DFT results

* ZrCrP in Pnma: r2SCAN meta-GGA heat of formation -1.02 eV atom⁻¹